First-principles data

| crystal | space group | case | functional | remark | result |
|---|---|---|---|---|---|
| (2×1)-reconstructed Si(100) surface with one Si–OH and one Si–H per dimer, all Si–OH on the same side of the row | - | O atom (in a molecule with no bond to the surface; bonded to C and Si; accepting 2 H bonds from O) of intact adsorbed SiMe3(OEt), at a coverage of 0.85/nm² | PBEsol ΔSCF on r2SCAN+rVV10 geometries | not checked against measurements; the surface is metastable, as it has a lower form | core-level O 1s binding-energy shift (relative to O bonded to C and Si in gaseous SiMe3(OEt)) 0.14 eV |
| a-HfO2 on a-InGaZn4O7 | - | O atom (bonded to 1 Ga at 1.89 Å, 2 Zn at 2.00 to 2.02 Å and 1 Hf at 2.32 Å; 2.8 Å from the defect's centre; 0.6 Å into the amorphous InGaZn4O7 from the interface) at an O vacancy with 2 N in place of 2 O beside it (charge 0; 1.1 Å into the amorphous InGaZn4O7 from the interface) in a stack | HSE06 ΔSCF | atoms' shifts narrowly missed their lab check; one small model of the interface; includes a wider rearrangement of the stack | EB − ⟨EB⟩ for O 1s (average taken inside the amorphous InGaZn4O7 without the defect) -0.59 eV |
| Hf0.5Zr0.5O2/SiO2 on Si(001) | - | O atom (bonded to 3 Zr at 2.04 to 2.48 Å and 1 Hf at 2.07 Å; 0.2 Å from the defect's centre; 2.7 Å into the amorphous Hf0.5Zr0.5O2 from the SiO2/Hf0.5Zr0.5O2 interface nearest the channel's lower face) at an O vacancy (charge +2; 2.8 Å into the amorphous Hf0.5Zr0.5O2 from the SiO2/Hf0.5Zr0.5O2 interface nearest the channel's lower face) in a stack | r2SCAN ΔSCF on HSE06 geometries | atoms' shifts narrowly missed their lab check; one small model of the interface; atoms move off their sites; the defect has rebonded away from its first site; a final state kept from drawing electrons into an empty level; includes this model's interface dipole | O 1s core-electron binding energy (CEBE) minus its mean inside the amorphous SiO2 on the channel's top face without the defect -0.70 eV |
| rhombohedral perovskite AlLaO3 | - | substitutional Mg on the Al site complexed with a H interstitial defect (Mg_Al–H_i), charge 0, atom: O with 1 H at 0.99 Å, 1 Al at 1.90 Å, 1 Mg at 2.10 Å and 4 La at 2.56 to 2.98 Å, 1.0 Å from the defect | PBEsol ΔSCF on r2SCAN geometries | such values missed their lab check | EB(O 1s) − EB(O 1s, perfect crystal) 1.99 eV |
| a-HfO2 on a-In2O3 | - | O atom (bonded to 3 Hf at 2.06 to 2.40 Å; 1.9 Å from the defect's centre; 1.6 Å into the amorphous HfO2 from the interface) at an O vacancy (charge +2; at the interface) in a stack | r2SCAN ΔSCF on HSE06 geometries | atoms' shifts narrowly missed their lab check; one small model of the interface; includes a wider rearrangement of the stack; includes this model's interface dipole | EB − ⟨EB⟩ for O 1s (average taken inside the amorphous In2O3 without the defect) 0.65 eV |
| hydroxylated (0001) surface of wurtzite ZnO with 5.6 bridging OH groups per nm² | - | O atom (in C2H5OZn; bonded to C and Zn) of the adsorbed product of the step O-ZnEt* + N2O → O-Zn(OEt)* + N2 (earlier: ZnEt2 binds at O-H and loses Et as C2H6), at a coverage of 0.92/nm² | PBEsol ΔSCF on r2SCAN+rVV10 geometries | not checked against measurements; the slab has an unscreened polarization field; the product may have lower forms | ΔBE(O 1s) vs. O bonded to N in N2O(g) -7.96 eV |
| monoclinic O2Zr | P2_1/c | substitutional Li on the Zr site (Li_Zr), charge -1, atom: O with 1 O at 1.49 Å, 1 Li at 2.08 Å and 1 Zr at 2.17 Å, 2.1 Å from the defect | HSE06 ΔSCF on r2SCAN geometries | such values missed their lab check | ΔEB(O 1s) relative to the same site in the perfect lattice 1.74 eV; ΔEB(O 1s) relative to the perfect-crystal O site average 1.49 eV |
| amorphous GaZnO_x (Ga/Zn = 1/2) | - | O atom (neighbours Ga at 1.87 Å (which has 4 O), Ga at 1.89 Å (4 O), Zn at 2.08 Å (4 O), Zn at 2.10 Å (4 O)), non-defective cell, melt-quench realization 7 | HSE06 ΔSCF on r2SCAN geometries | not checked against measurements; a learned potential made the glass | O 1s binding energy relative to the average for oxygen in the defect-free film 0.94 eV |